First-principles data

B3LYP-D4/C-PCM predicts that TS1 for Cd–Te cleavage by HCl in the CdTe cluster model Cd(OH)(H2O)2-TeH in aqueous solution (3 further explicit waters, etchant at 1 mol/L, its parts already together, a path on which the metal first binds the new group; at this point: Cd-Cl forms) has a Cd-Te bond distance (bond to the leaving group) of 2.782 Å, a magnitude of the imaginary frequency ν‡ of 68 1/cm, a forming Cd–Cl bond distance of 3.013 Å and an angle between the incoming and leaving groups at the reaction center of 165 deg.